Calculated properties

DFT (r2SCAN) predicts that TiVWIr [F-43m] has a plasma energy of 2.82 eV, a Fermi velocity v_F (rms) of 4.72 ×10⁵ m/s and a product of resistivity and mean free path of 30.8 ×10⁻¹⁶ Ω m². DFT (r2SCAN) predicts that Pt7In3 [C2/m] has a plasma energy of 3.61 eV, a Fermi velocity v_F (rms) of 4.03 ×10⁵ m/s, a product of resistivity and mean free path of 17.2 ×10⁻¹⁶ Ω m², a ħω_p,min of 2.88 eV, a plasma frequency along the direction where it is highest of 4.38 eV and a figure of merit ρλ along the optimal transport axis of 13.7 ×10⁻¹⁶ Ω m². DFT (r2SCAN) gives YAuAl [P-6m2] a plasma energy of 3.77 eV, a Fermi velocity v_F (rms) of 5.81 ×10⁵ m/s, a product of resistivity and mean free path of 21.4 ×10⁻¹⁶ Ω m², a ħω_p,min of 3.61 eV, a plasma frequency along the direction where it is highest of 4.08 eV and a figure of merit ρλ along the optimal transport axis of 17.1 ×10⁻¹⁶ Ω m². DFT (r2SCAN) gives Y5MgZn6 [Immm] a plasma energy of 3.16 eV, a Fermi velocity v_F (rms) of 3.84 ×10⁵ m/s, a product of resistivity and mean free path of 20.1 ×10⁻¹⁶ Ω m², a ħω_p,min of 3.01 eV, a plasma frequency along the direction where it is highest of 3.43 eV and a figure of merit ρλ along the optimal transport axis of 17.4 ×10⁻¹⁶ Ω m². DFT (r2SCAN) gives Cr3Si4 [I4/mmm] a plasma energy of 2.32 eV, a Fermi velocity v_F (rms) of 2.64 ×10⁵ m/s, a product of resistivity and mean free path of 25.6 ×10⁻¹⁶ Ω m², a ħω_p,min of 1.69 eV, a plasma frequency along the direction where it is highest of 2.58 eV and a figure of merit ρλ along the optimal transport axis of 21.7 ×10⁻¹⁶ Ω m². DFT (r2SCAN) predicts that ScMg2Al [Pmmm] has a plasma energy of 5.04 eV, a Fermi velocity v_F (rms) of 6.84 ×10⁵ m/s, a product of resistivity and mean free path of 13.8 ×10⁻¹⁶ Ω m², a ħω_p,min of 4.10 eV, a plasma frequency along the direction where it is highest of 6.12 eV and a figure of merit ρλ along the optimal transport axis of 9.46 ×10⁻¹⁶ Ω m². DFT (r2SCAN) predicts that Mg3Ga12Al [P4/mmm] has a plasma energy of 8.72 eV, a Fermi velocity v_F (rms) of 12.4 ×10⁵ m/s, a product of resistivity and mean free path of 8.44 ×10⁻¹⁶ Ω m², a ħω_p,min of 7.88 eV, a plasma frequency along the direction where it is highest of 9.11 eV and a figure of merit ρλ along the optimal transport axis of 7.75 ×10⁻¹⁶ Ω m². DFT (r2SCAN) predicts that TiNi3Pt4 [I4/mmm] has a plasma energy of 3.59 eV, a Fermi velocity v_F (rms) of 2.64 ×10⁵ m/s, a product of resistivity and mean free path of 11.8 ×10⁻¹⁶ Ω m², a ħω_p,min of 2.95 eV, a plasma frequency along the direction where it is highest of 3.87 eV and a figure of merit ρλ along the optimal transport axis of 10.1 ×10⁻¹⁶ Ω m². DFT (r2SCAN) gives Y2HfAu6 [C2/m] a plasma energy of 3.29 eV, a Fermi velocity v_F (rms) of 4.75 ×10⁵ m/s, a product of resistivity and mean free path of 23.5 ×10⁻¹⁶ Ω m², a ħω_p,min of 2.77 eV, a plasma frequency along the direction where it is highest of 4.09 eV and a figure of merit ρλ along the optimal transport axis of 15.9 ×10⁻¹⁶ Ω m². DFT (r2SCAN) gives La5Ga2Bi [I4/mcm] a plasma energy of 1.78 eV, a Fermi velocity v_F (rms) of 2.37 ×10⁵ m/s, a product of resistivity and mean free path of 39.0 ×10⁻¹⁶ Ω m², a ħω_p,min of 1.58 eV, a plasma frequency along the direction where it is highest of 2.13 eV and a figure of merit ρλ along the optimal transport axis of 28.5 ×10⁻¹⁶ Ω m². DFT (r2SCAN) gives Ni3InSn5 [C2/m] a plasma energy of 4.66 eV, a Fermi velocity v_F (rms) of 8.04 ×10⁵ m/s, a product of resistivity and mean free path of 19.3 ×10⁻¹⁶ Ω m², a ħω_p,min of 4.05 eV, a plasma frequency along the direction where it is highest of 5.54 eV and a figure of merit ρλ along the optimal transport axis of 14.3 ×10⁻¹⁶ Ω m². DFT (r2SCAN) gives Zr5GeBi3 [P63/mcm] a plasma energy of 2.58 eV, a Fermi velocity v_F (rms) of 3.32 ×10⁵ m/s, a product of resistivity and mean free path of 27.1 ×10⁻¹⁶ Ω m², a ħω_p,min of 2.25 eV, a plasma frequency along the direction where it is highest of 3.15 eV and a figure of merit ρλ along the optimal transport axis of 18.7 ×10⁻¹⁶ Ω m². DFT (r2SCAN) predicts that CaLaGe3 [Cmcm] has a plasma energy of 2.93 eV, a Fermi velocity v_F (rms) of 4.64 ×10⁵ m/s, a product of resistivity and mean free path of 28.6 ×10⁻¹⁶ Ω m², a ħω_p,min of 2.14 eV, a plasma frequency along the direction where it is highest of 3.80 eV and a figure of merit ρλ along the optimal transport axis of 18.2 ×10⁻¹⁶ Ω m². DFT (r2SCAN) predicts that MnPtCuZn [F-43m] has a plasma energy of 5.14 eV, a Fermi velocity v_F (rms) of 6.65 ×10⁵ m/s and a product of resistivity and mean free path of 12.7 ×10⁻¹⁶ Ω m². DFT (r2SCAN) predicts that LaPdAuSn [P-6m2] has a plasma energy of 3.86 eV, a Fermi velocity v_F (rms) of 5.13 ×10⁵ m/s, a product of resistivity and mean free path of 18.8 ×10⁻¹⁶ Ω m², a ħω_p,min of 2.45 eV, a plasma frequency along the direction where it is highest of 4.39 eV and a figure of merit ρλ along the optimal transport axis of 15.0 ×10⁻¹⁶ Ω m². DFT (r2SCAN) gives TiCu2Ga3 [Cmmm] a plasma energy of 5.19 eV, a Fermi velocity v_F (rms) of 6.27 ×10⁵ m/s, a product of resistivity and mean free path of 12.6 ×10⁻¹⁶ Ω m², a ħω_p,min of 3.25 eV, a plasma frequency along the direction where it is highest of 6.65 eV and a figure of merit ρλ along the optimal transport axis of 7.35 ×10⁻¹⁶ Ω m².